r2SCAN molecular dynamics gives the recoil ejection of OH from the surface of hydroxylated monoclinic HfO2(-111), with 2.3 terminal OH and 2.3 bridging OH per nm² (kick along the outward normal to the group OH as a whole, which has 1 O-Hf bond to the surface and whose O lies 0.57 Å below the highest atom, 1.31 nm² cell at 0 K) (remark: not checked against measurements) an estimated final outward KE of escaped OH following a recoil of 6.542 eV of 0.13 eV, an estimated final outward KE of escaped OH following a recoil of 6.903 eV of 0.50 eV and an estimated final outward KE of escaped OH following a recoil of 8.644 eV of 2.18 eV.
transition-state theory on optB88-vdW//r2SCAN+rVV10 gives the reaction O-H* + RuO4 → O-RuO3(OH)* at a full inhibitor layer of butanoic acid (bound by nPrCOOH + OH* → C4H7O2* + H2O; 3.4 per nm²), less one molecule per cell, on amorphous SiO2 with 4.1 OH/nm² (1.45 nm² cell, gas at 10 Pa) (remark: not checked against measurements; one patch of a glass that a learned potential made; the slab has a lower form; with estimated vibrations) a log k (base 10, k in s⁻¹) for the surface reaction from the adsorbed state at 250 °C of 0.9.
DFT (r2SCAN) predicts that a Zn atom (bonded to 5 O at 1.87 to 2.26 Å) in amorphous-phase InGaZnO4 (defect-free, quenched sample 5) (remark: such values missed their lab check; a learned potential made the glass) has a C_Q(⁶⁷Zn) of 28.0 MHz and a η (EFG) of 0.34.
RPBE-D3//r2SCAN+rVV10 gives ZrCl4 adsorbed on bare rutile TiO2(110) (coverage 0.87 per nm², intact) (remark: not checked against measurements; depends on the slab's thickness; at best metastable, as a reacted form is lower in r2SCAN+rVV10) an adsorbate binding energy Eb (more negative = stronger binding) of -1.58 eV.
rev-vdW-DF2 gives bond scission in adsorbed CH2OH yielding HCHO* + H* on the Ni/Si termination of NiSi(010) (Miller indices for b < a < c) an O-H bond length in the transition state (breaking bond) of 1.39 Å, an imaginary frequency of the transition state (magnitude, rigid slab) of 957 cm⁻¹, a net adsorbate charge at the transition state from Bader analysis of -1.13 e and a change in forward activation energy on including zero-point energy of -0.19 eV.
rev-vdW-DF2 predicts that gaseous GaC8H20Sb, the monomer of Ga3(C6H14Sb)3(Me)6 (C6H14Sb has SMILES C[CH](C)[Sb-][CH](C)C) (from the crystal with space group P21/c, 4 formula units per primitive cell) has a total dipole moment of 0.97 D.
DFT (r2SCAN) gives an O atom (bonded to 3 Ga; 3.88 Å from the defect) at an O vacancy (charge +2; the missing O was bonded to 1 In and 2 Ga; nearest metals Ga at 2.4 Å, In at 2.5 Å, Ga at 2.9 Å, Ga at 2.9 Å and Ga at 3.3 Å) in amorphous InGaZnO_x (In/Ga/Zn molar ratio 1/4/1) (remark: such values missed their lab check; a learned potential made the glass) a ¹⁷O quadrupolar coupling constant C_Q of 5.09 MHz and a η (EFG) of 0.55.
PBEsol on HSE06 geometries gives substitutional magnesium (MgSi) in diamond cubic elemental silicon (#227) (charge 0, spin 1, about C3v symmetry, nucleus: Si with 4 Si at 2.34 to 2.36 Å, 3.69 Å from the atom with the most spin, mean of 3 alike) (remark: the isotropic part lacks core polarization) an A_iso(²⁹Si) of -5.47 MHz and a ²⁹Si dipolar hyperfine coupling T (A∥ = a_iso + 2T) of -1.69 MHz.
r2SCAN+SOC + Boltzmann transport with a constant relaxation time predicts that Zr6CuBi2 (P-62m) (r2SCAN structure) (remark: the same calculation in r2SCAN missed its lab check on Hall coefficients for a constant mean free path; so anisotropic that a polycrystal's value can lie far from the mean) has an ordinary RH (B ∥ a, B → 0, 295 K) of 0.945 ×10⁻¹⁰ m³/C, a low-field ordinary Hall coefficient RH at 295 K for B ∥ c of 30.7 ×10⁻¹⁰ m³/C and an ordinary ⟨RH⟩ (295 K, B → 0, orientation average) of 10.9 ×10⁻¹⁰ m³/C.
RPBE//rev-vdW-DF2 predicts that the reaction Rh(acac)(cod)* → Rh(acac)* + cod* on Rh(111) precovered with 3.8 NH per nm² (1.57 nm² cell, acac: acetylacetonate, cod: 1,5-cyclooctadiene) (remark: DFT didn't follow the whole path) has an apparent activation energy relative to the gas-phase reactant of 3.57 eV.
scalar-relativistic Hartree-Fock predicts that a two-atom system of uncharged Ar and In in free space (lowest electronic state found, relative to the separate atoms) (remark: not checked against measurements) has a potential energy of interaction with the atoms 3.25 Å apart of 0.142 eV.
rev-vdW-DF2 predicts that CH2* on Al/Sc-terminated Al3Sc(111) has a minimum bond length from adsorbed-species carbon to surface aluminum of 2.10 Å, a minimum bond length from adsorbed-species carbon to surface scandium of 2.23 Å, a minimum bond length from adsorbed-species hydrogen to surface scandium of 2.14 Å and a r_max(C–H), adsorbate-internal bonds of 1.12 Å.
ωB97M-V/C-PCM//B3LYP-D4 gives the aqueous cleavage of the Si-C bond of Si(OH)3-C2H5 (a cluster model of a low-k film, as made or after a plasma) by HF (3 further explicit waters, etchant at 1 mol/L, associative path) (remark: this method missed its lab check) a Gibbs free energy barrier at 25 °C (largest rise from the reactants or any preceding minimum) of 162.4 kJ mol⁻¹ and a log10 of the per-bond transition state theory rate in s⁻¹ at 25 °C in 1 M etchant of -15.7.
optB88-vdW//r2SCAN+rVV10 predicts that the reaction Ru(EtCp)2 → C14H17Ru* + H* (by C-H scission; Ru(EtCp)2 = bis(ethylcyclopentadienyl)ruthenium) at a full inhibitor layer of butanal (bound by butanal → C4H7O* + ½ H2; 5.9 per nm²) on clean Mo(110) (1.54 nm² cell) (remark: not checked against measurements; a higher saddle may lie on the way; the inhibitors move aside, over an unknown barrier) has a TS energy relative to separated reactants of 2.44 eV, an activation barrier relative to the adsorbed state of 3.22 eV and an ETS(inhibited) − ETS(uninhibited), each at its best site of 4.93 eV.
r2SCAN-D4//ωB97X-D3(BJ) predicts that the insertion reaction ScCl3 + SiCl2 → Sc(SiCl3)Cl2 in the gas phase (remark: the same calculation in ωB97M-V missed its lab check on transition metals' reaction enthalpies) has a ΔrH(298 K) of -97.3 kJ mol⁻¹.
harmonic transition-state theory on optB88-vdW//rev-vdW-DF2 gives the dissociation of adsorbed SiBr into adsorbed Br and Si atoms on the Si-terminated (111) surface of C54-TiSi2 (remark: the same calculation in rev-vdW-DF2 missed its lab check on barriers) a log₁₀ of the forward rate constant kf (s⁻¹) at 200 °C of 10.5, a log₁₀ of the forward rate constant kf (s⁻¹) at 300 °C of 10.9 and a log₁₀ of the forward rate constant kf (s⁻¹) at 400 °C of 11.2.
DFT (r2SCAN) predicts that the silicon self-interstitial (Si_i) in pentamolybdenum trisilicide (#140) (remark: not checked against measurements) has an effective defect formation energy in the stoichiometric compound at 300 °C of 4.94 eV.
DFT (r2SCAN) predicts that Al/F co-doped ZrO2 (antipolar o-phase, Pbca, 3.12% Al on cation sites, 1.56% F on anion sites) (stress-free, one quasi-random Zr31AlO63F cell) (remark: not checked against measurements) has a ΔE vs. Pca2_1 of 3.1 meV per formula unit.
PBE0-D3(BJ)//ωB97X-D3(BJ) predicts that the ionizing electron–Hf(SH)4 collision producing Hf(SH)3 + SH⁺ + 2e in the gas phase (remark: not checked against measurements) has a 0 K thermochemical threshold energy of 14.46 eV.
r2SCAN+rVV10 predicts that tetrakis(tert-butoxo)hafnium adsorbed on a full inhibitor layer of 3-hexyne (bound by hexyne → C6H9* + ½ H2; 3.4 per nm²), less one molecule per cell, on clean W(110) (1.48 nm² cell) (remark: not checked against measurements) has a ΔE_ads for the molecularly adsorbed state (negative = stable) of -1.07 eV.
PBE0-D3(BJ)//ωB97X-D3(BJ) predicts that the gas-phase ion-pair formation e⁻ + Co(CO)2(NO)(NCMe) → Co(CO)2(NCMe)⁺ + NO⁻ + e⁻ (NCMe: acetonitrile) (remark: not checked against measurements) has a 0 K thermochemical threshold energy of 7.40 eV.
r2SCAN+rVV10 predicts that molybdenum-site tin (SnMo) in rhombohedral molybdenum(IV) sulfide has a Q_Bader(Sn), q = 0 of 1.60 e, a Q_Bader(Sn), q = -1 of 1.61 e and a Q_Bader(Sn), q = -2 of 1.62 e.
DFT (r2SCAN) predicts that an O atom (bonded to 1 In and 2 Ga; 2.55 Å from the defect) at an O vacancy holding two H (charge +2; as one H on metal and a hydroxyl; the missing O was bonded to 1 In and 3 Ga; nearest metals Ga at 1.9 Å, Ga at 2.2 Å, Ga at 2.3 Å, In at 2.5 Å and Ga at 3.6 Å) in amorphous In-Ga oxide (In:Ga = 1:5) (remark: not checked against measurements; a learned potential made the glass; without the cell's charged background, about 0.2 eV higher per unit of positive charge; with the core hole its sign may differ) has an initial-state ΔBE(O 1s) vs. the O mean in the defect-free film of 0.14 eV and an initial-state O 1s core-level binding energy shift relative to the same atom in the defect-free structure of 0.17 eV.
CCSD(T)//ωB97X-D3(BJ) gives the gas-phase dissociative electron attachment e⁻ + SnMe3I → SnMe2I⁻ + CH3 (remark: not checked against measurements) a 0 K thermochemical threshold energy of 0.42 eV.
r2SCAN+rVV10 predicts that the reaction HfCl4 → HfCl3* + Cl* on hydroxylated h-La2O3(0001) with 10.0 OH nm⁻² (1.20 nm² cell) (remark: other bonds change too; the slab has a lower form; the surface has many forms, and lower ones may exist) has a dTS(Hf–O) of the bond formed in the reaction of 2.08 Å, a dTS(Cl–La) of the bond formed in the reaction of 4.55 Å, a Hf–Cl separation at the saddle point for the bond that breaks of 3.61 Å, a lower bound on the imaginary frequency of the transition state of 27 cm⁻¹ and a zero-point vibrational energy (ZPVE) correction to the transition-state energy vs separated reactants of 0.06 eV.
r2SCAN-D4//ωB97X-D3(BJ) predicts that the gas-phase dissociative electron attachment e⁻ + RhH(chd) → Rh(chd)⁻ + H (chd: 1,3-cyclohexadiene) (remark: not checked against measurements) has a 0 K thermochemical threshold energy of 2.48 eV.
DFT (r2SCAN) gives a suspended (0001)-oriented film, 4.97 nm in thickness, of tungsten monocarbide (#187) (35 atomic layers, both faces W-terminated, 300 K, current along [1-100]) (remark: not checked against measurements) a ballistic conductance per unit width for a Fermi level shift of -0.2 eV of 23.7 G₀/nm, a ballistic conductance per unit width for a Fermi level shift of -0.1 eV of 21.2 G₀/nm, a ballistic conductance per unit width for a Fermi level shift of +0.1 eV of 15.6 G₀/nm and a ballistic conductance per unit width for a Fermi level shift of +0.2 eV of 13.8 G₀/nm.
HSE06 (relaxed in HSE06) gives an O vacancy holding two H in amorphous In-Ga oxide (In:Ga = 2:1) (remark: a learned potential made the glass; not checked against measurements; in r2SCAN it would probably ionise first at most sites) a standard deviation of the easiest single hop's barrier height over sites, for H hopping from metal to metal in charge state 0 of 0.50 eV.
r2SCAN-D4//ωB97X-D3(BJ) gives the gas-phase ion-pair formation e⁻ + ZnEt(NEt2) → Zn(NEt2)⁻ + C2H5⁺ + e⁻ (remark: not checked against measurements) a 0 K thermochemical threshold energy of 9.81 eV.
rev-vdW-DF2 predicts that cyclo[C(CH3)CH2CH2CH2CH2] adsorbed on Ir(211) has a minimum bond length from adsorbed-species hydrogen to surface iridium of 1.95 Å, a minimum bond length from adsorbed-species carbon to surface iridium of 2.12 Å, a r_max(C–H), adsorbate-internal bonds of 1.16 Å and a r_max(C–C), adsorbate-internal bonds of 1.54 Å.
HSE06 + Boltzmann transport with a constant mean free path gives GeHfPd (#11) (r2SCAN structure, axes b < a < c) (remark: not checked against measurements) a transverse orbital magnetoresistance ratio averaged over three axes for field times mean free path of 100 T nm of 3.0 %, a transverse orbital magnetoresistance ratio averaged over three axes for field times mean free path of 1000 T nm of 85 %, a longitudinal orbital MR (three-axis average, field × mean free path = 100 T nm) of 1.8 % and a longitudinal orbital MR (three-axis average, field × mean free path = 1000 T nm) of 31 %.
rev-vdW-DF2 gives the sublimation 1/2 Ga2(NEt2)2(tBu)2Cl2(s) → GaC8ClH19N(g) (molecular crystal, space group P-1, 1 formula unit per primitive cell) (remark: this method missed its lab check on differences between like compounds) a zero-point energy change on sublimation of -6.6 kJ mol⁻¹.